Computed values

Crystal	Space group	System	Method	Average nearest-neighbour interatomic distance [angstrom]	Smallest first-neighbour distance of cobalt [angstrom]	Longest center-to-vertex distance in the Co coordination polyhedron [angstrom]
CoCuTe3	C2/m	+2% biaxial strain in the (001) plane, other dimensions held	rev-vdW-DF2	2.605	2.385	2.613